Computed values

With r2SCAN meta-GGA, we obtain for ScMg2Zn3 (P-3m1) (remark: metallic, and in good metals electrons carry most of the heat) a bulk-to-shear modulus ratio of 1.76, a longitudinal sound velocity of 5.06 km/s, a shear-wave speed c_s of 2.87 km/s, a v_m of 3.19 km/s, a Debye temperature (Θ_D) of 367 K and a minimum lattice thermal conductivity κ_min of 0.89 W/m-K.
With r2SCAN meta-GGA, we obtain for Au1 Mn5 Pd4 (P4/mmm) (remark: metallic, and in good metals electrons carry most of the heat) a bulk-to-shear modulus ratio of 2.12, a longitudinal sound velocity of 4.74 km/s, a shear-wave speed c_s of 2.55 km/s, a v_m of 2.85 km/s, a Debye temperature (Θ_D) of 343 K and a minimum lattice thermal conductivity κ_min of 0.90 W/m-K.
With r2SCAN meta-GGA, we obtain for Na5 P3 Sn1 (P21/c) a bulk-to-shear modulus ratio of 1.80, a longitudinal sound velocity of 4.61 km/s, a shear-wave speed c_s of 2.60 km/s, a v_m of 2.89 km/s, a Debye temperature (Θ_D) of 304 K and a minimum lattice thermal conductivity κ_min of 0.68 W/m-K.
Calculations on Ca1 Ru4 Si2 (Cmmm) with r2SCAN meta-GGA (remark: metallic, and in good metals electrons carry most of the heat) yield a bulk-to-shear modulus ratio of 1.47, a longitudinal sound velocity of 6.69 km/s, a shear-wave speed c_s of 4.00 km/s, a v_m of 4.42 km/s, a Debye temperature (Θ_D) of 527 K and a minimum lattice thermal conductivity κ_min of 1.3 W/m-K.
Calculations on Au5 Sc1 Zn4 (P4/mmm) with r2SCAN meta-GGA (remark: metallic, and in good metals electrons carry most of the heat) yield a bulk-to-shear modulus ratio of 4.15, a longitudinal sound velocity of 3.60 km/s, a shear-wave speed c_s of 1.54 km/s, a v_m of 1.74 km/s, a Debye temperature (Θ_D) of 204 K and a minimum lattice thermal conductivity κ_min of 0.58 W/m-K.
Calculations on Ba8 Sb5 Te1 (I-4) with r²SCAN+rVV10 (remark: metallic, and in good metals electrons carry most of the heat) yield a bulk-to-shear modulus ratio of 1.79, a longitudinal sound velocity of 3.17 km/s, a shear-wave speed c_s of 1.79 km/s, a v_m of 1.99 km/s, a Debye temperature (Θ_D) of 173 K and a minimum lattice thermal conductivity κ_min of 0.32 W/m-K.
Calculations on Sc5Cu (C2/m) with r2SCAN meta-GGA (remark: metallic, and in good metals electrons carry most of the heat) yield a bulk-to-shear modulus ratio of 1.70, a longitudinal sound velocity of 5.52 km/s, a shear-wave speed c_s of 3.17 km/s, a v_m of 3.52 km/s, a Debye temperature (Θ_D) of 372 K and a minimum lattice thermal conductivity κ_min of 0.83 W/m-K.
Calculations on KBiCu2S3 (P-1) with r2SCAN meta-GGA yield a bulk-to-shear modulus ratio of 2.16, a longitudinal sound velocity of 3.32 km/s, a shear-wave speed c_s of 1.78 km/s, a v_m of 1.99 km/s, a Debye temperature (Θ_D) of 210 K and a minimum lattice thermal conductivity κ_min of 0.48 W/m-K.
Calculations on Ag4 Au1 Te5 (I4/m) with r²SCAN+rVV10 (remark: metallic, and in good metals electrons carry most of the heat) yield a bulk-to-shear modulus ratio of 3.01, a longitudinal sound velocity of 3.28 km/s, a shear-wave speed c_s of 1.57 km/s, a v_m of 1.77 km/s, a Debye temperature (Θ_D) of 182 K and a minimum lattice thermal conductivity κ_min of 0.43 W/m-K.
Calculations on Cu1 Pt2 Rh2 (C2/m) with r2SCAN meta-GGA (remark: metallic, and in good metals electrons carry most of the heat) yield a bulk-to-shear modulus ratio of 2.64, a longitudinal sound velocity of 4.93 km/s, a shear-wave speed c_s of 2.47 km/s, a v_m of 2.78 km/s, a Debye temperature (Θ_D) of 343 K and a minimum lattice thermal conductivity κ_min of 0.95 W/m-K.
Calculations on CdSc2S4 (Fd-3m) with r2SCAN meta-GGA yield a bulk-to-shear modulus ratio of 2.86, a longitudinal sound velocity of 5.66 km/s, a shear-wave speed c_s of 2.76 km/s, a v_m of 3.11 km/s, a Debye temperature (Θ_D) of 328 K and a minimum lattice thermal conductivity κ_min of 0.79 W/m-K.
With r²SCAN+rVV10, we obtain for Cr2 Te4 Zn1 (Fd-3m) a bulk-to-shear modulus ratio of 2.06, a longitudinal sound velocity of 4.01 km/s, a shear-wave speed c_s of 2.18 km/s, a v_m of 2.43 km/s, a Debye temperature (Θ_D) of 244 K and a minimum lattice thermal conductivity κ_min of 0.53 W/m-K.
Calculations on Ga1 Ni9 Sr2 (Cmmm) with r2SCAN meta-GGA (remark: metallic, and in good metals electrons carry most of the heat) yield a bulk-to-shear modulus ratio of 2.16, a longitudinal sound velocity of 5.18 km/s, a shear-wave speed c_s of 2.77 km/s, a v_m of 3.10 km/s, a Debye temperature (Θ_D) of 379 K and a minimum lattice thermal conductivity κ_min of 1.0 W/m-K.
Calculations on As2 Pd7 Sn1 (I4/mmm) with r2SCAN meta-GGA (remark: metallic, and in good metals electrons carry most of the heat) yield a bulk-to-shear modulus ratio of 5.62, a longitudinal sound velocity of 4.33 km/s, a shear-wave speed c_s of 1.64 km/s, a v_m of 1.86 km/s, a Debye temperature (Θ_D) of 218 K and a minimum lattice thermal conductivity κ_min of 0.65 W/m-K.
With r2SCAN meta-GGA, we obtain for Bi1 Ca1 O12 P3 Ti1 (R3c) a bulk-to-shear modulus ratio of 2.73, a longitudinal sound velocity of 6.02 km/s, a shear-wave speed c_s of 2.99 km/s, a v_m of 3.35 km/s, a Debye temperature (Θ_D) of 421 K and a minimum lattice thermal conductivity κ_min of 1.2 W/m-K.
With r²SCAN+rVV10, we obtain for As2 Ca1 Mg1 Sn1 (Cmc21) a bulk-to-shear modulus ratio of 1.78, a longitudinal sound velocity of 4.24 km/s, a shear-wave speed c_s of 2.41 km/s, a v_m of 2.67 km/s, a Debye temperature (Θ_D) of 269 K and a minimum lattice thermal conductivity κ_min of 0.58 W/m-K.
With r2SCAN meta-GGA, we obtain for La5 Ru1 (C2/m) (remark: metallic, and in good metals electrons carry most of the heat) a bulk-to-shear modulus ratio of 1.66, a longitudinal sound velocity of 2.56 km/s, a shear-wave speed c_s of 1.48 km/s, a v_m of 1.64 km/s, a Debye temperature (Θ_D) of 152 K and a minimum lattice thermal conductivity κ_min of 0.30 W/m-K.
Calculations on VSb(PO4)2 (P21/m) with r²SCAN+U yield a bulk-to-shear modulus ratio of 1.84, a longitudinal sound velocity of 4.96 km/s, a shear-wave speed c_s of 2.78 km/s, a v_m of 3.10 km/s, a Debye temperature (Θ_D) of 392 K and a minimum lattice thermal conductivity κ_min of 1.1 W/m-K.
Calculations on ErRhSn (P-62m) with r2SCAN meta-GGA (remark: metallic, and in good metals electrons carry most of the heat) yield a bulk-to-shear modulus ratio of 2.52, a longitudinal sound velocity of 4.18 km/s, a shear-wave speed c_s of 2.13 km/s, a v_m of 2.39 km/s, a Debye temperature (Θ_D) of 260 K and a minimum lattice thermal conductivity κ_min of 0.63 W/m-K.
With r2SCAN meta-GGA, we obtain for MgIrO4 (P21/c) a bulk-to-shear modulus ratio of 2.12, a longitudinal sound velocity of 6.16 km/s, a shear-wave speed c_s of 3.31 km/s, a v_m of 3.70 km/s, a Debye temperature (Θ_D) of 498 K and a minimum lattice thermal conductivity κ_min of 1.5 W/m-K.
With r2SCAN meta-GGA, we obtain for Ag7 Ga2 Zn2 (Imm2) (remark: metallic, and in good metals electrons carry most of the heat) a bulk-to-shear modulus ratio of 4.72, a longitudinal sound velocity of 3.65 km/s, a shear-wave speed c_s of 1.49 km/s, a v_m of 1.68 km/s, a Debye temperature (Θ_D) of 196 K and a minimum lattice thermal conductivity κ_min of 0.56 W/m-K.
With r2SCAN meta-GGA, we obtain for Fe1 Mn1 V1 (P3m1) (remark: metallic, and in good metals electrons carry most of the heat) a bulk-to-shear modulus ratio of 1.56, a longitudinal sound velocity of 5.50 km/s, a shear-wave speed c_s of 3.23 km/s, a v_m of 3.58 km/s, a Debye temperature (Θ_D) of 460 K and a minimum lattice thermal conductivity κ_min of 1.2 W/m-K.
Calculations on BaLaCuTiO6 (Pmma) with r2SCAN meta-GGA yield a bulk-to-shear modulus ratio of 1.68, a longitudinal sound velocity of 7.02 km/s, a shear-wave speed c_s of 4.04 km/s, a v_m of 4.49 km/s, a Debye temperature (Θ_D) of 582 K and a minimum lattice thermal conductivity κ_min of 1.6 W/m-K.
Calculations on O5 Sr3 Ti1 (I4/mcm) with r2SCAN meta-GGA yield a bulk-to-shear modulus ratio of 1.73, a longitudinal sound velocity of 5.57 km/s, a shear-wave speed c_s of 3.18 km/s, a v_m of 3.54 km/s, a Debye temperature (Θ_D) of 426 K and a minimum lattice thermal conductivity κ_min of 1.1 W/m-K.